First-principles data

With rev-vdW-DF2, we obtain for Ga2NCl (space group No. 187) (at 4 GPa) an atomic volume of 18 Å³ per atom.

With PBE, we obtain for MnP-type RhGe (+3.6% shear strain between [001] and [010]) a N(E) within ~0.2 eV of EF of 0.477 states/eV per atom, an E(ε) − E(0) of 4.490 meV atom⁻¹ and a shear stress component of 2.568 GPa.

With PBE, we obtain for Na3PS2Se2 (space group Fmm2) a formation energy from the elements of -0.8 eV per atom.

With rev-vdW-DF2, we obtain for ZnSnCaO3 (space group No. 99) (at 2 GPa) a unit-cell parameter a of 3.923 angstrom, a cell length c of 11.54 angstrom, a calculated density of 5.093 g cm⁻³, an avg. NN distance rNN of 2.126 angstrom, a shortest Ca–X distance (X in the first shell) of 2.266 angstrom and a maximum distance from Ca to its first-shell neighbors of 2.269 angstrom.

With revPBE, we obtain for a sheet of TiSe2 a N(E) within ~0.2 eV of EF of 0.232 states/eV per atom.

Calculations on TiZrHfN3 (space group No. 156) with PBE yield a formation energy from the elements of -1.7 eV per atom.

With PBEsol, we obtain for body-centered cubic Ta (+4.5% biaxial strain in the (110) plane, other dimensions held) a N(E) within ~0.2 eV of EF of 1.494 states/eV per atom, a Fermi-surface average of vF of 5.339 10⁵ m/s, an E(ε) − E(0) of 90.47 meV atom⁻¹ and a mean in-plane stress σ∥ (positive = tensile) of 16.58 GPa.

Calculations on FePSe3 (space group No. 148) (at 6 GPa) with PBE+D3(BJ) (remark: doubtful) yield a volume change of -9.953 %.